Computed values

We ran r²SCAN on Al₅InN₄P₂ [No. 146] and found that its formation energy is -0.90 eV per atom.

We ran GGA-PBEsol on Cd₄Mg₃S₅Se₂ [No. 160] and found that its formation energy is -0.92 eV per atom.

We ran MACE-MPA-0+D3(BJ) (machine-learned potential) on CSbO₃ [No. 166] and found that its formation energy is -1.34 eV per atom.

When zirconium titanium lead antimonide (Zr₂Ti₂PbSb) [No. 107] is calculated with PET-OMAD-S (machine-learned potential), the formation energy is -0.47 eV per atom.

We ran DFT-LDA on intermetallic MgPtZn [No. 38] (remark: doubtful: it includes the strain energy of another functional's geometry) and found that its formation energy is -0.56 eV per atom.

We ran SevenNet-l3i5 (machine-learned potential) on Sc2MgSe4 [R3m] and found that its formation energy is -1.43 eV per atom.

We ran RPA@r2SCAN on intermetallic AuCu [No. 221] and found that its formation energy is -0.06 eV per atom. Experiment gives AuCu (phase not stated) a formation enthalpy of -4.46 kcal/mol (298.15 K).

We ran MACE-MPA-0 (machine-learned potential) on Ni2PtMn [P4/mmm] and found that its formation energy is -0.26 eV per atom.

We ran GGA-PBEsol on Cd4Al2PNO4 [Cm] and found that its formation energy is -1.16 eV per atom.

When magnesium cadmium zinc oxide (Mg₂CdZnO₄) [No. 115] is calculated with optPBE-vdW, the formation energy is -2.13 eV per atom.

We ran PET-OMAD-S (machine-learned potential) on intermetallic Hf₂AuCu [No. 123] and found that its formation energy is -0.29 eV per atom.

We ran DFT-LDA on HfTi2VN4 [P3m1] and found that its formation energy is -1.88 eV per atom.

When Al₂AsSb [No. 129] is calculated with PET-OMat-S (machine-learned potential), the formation energy is 0.05 eV per atom.

We ran r²SCAN on Rh₄As₄SO₃ [No. 8] and found that its formation energy is -0.83 eV per atom.

We ran rSCAN on Ga₄PAsSb₂ [No. 115] and found that its formation energy is -0.31 eV per atom.

When intermetallic Zr₂Co₂Cu [No. 71] is calculated with AM05 (remark: doubtful: it includes the strain energy of another functional's geometry), the formation energy is -0.29 eV per atom.

When In₃Cu₃AuAg₂Y₃ [No. 44] is calculated with r2SCAN+D3(BJ)-ATM+SOC, the formation energy is -0.44 eV per atom.

We ran HSE on intermetallic HfPt₂Cu [No. 123] and found that its formation energy is -0.85 eV per atom.

When RbMgAs [P4/nmm] is calculated with r²SCAN, the formation energy is -0.83 eV per atom.

We ran r²SCAN on intermetallic SrNiAuZn₂ [No. 63] and found that its formation energy is -0.35 eV per atom.

When tin zinc selenide (SnZn₄Se₅) [No. 82] is calculated with GGA-PBEsol, the formation energy is -0.52 eV per atom.

We ran r²SCAN on magnesium iridium rhodium silicide (Mg₃Ir₂RhSi₃) [No. 189] and found that its formation energy is -0.53 eV per atom.

We ran GGA-PBEsol on intermetallic NaBeBi [No. 194] and found that its formation energy is 0.00 eV per atom.

When InAl₃Ag₄Mg₂Sr₂ [No. 8] is calculated with r²SCAN, the formation energy is -0.26 eV per atom.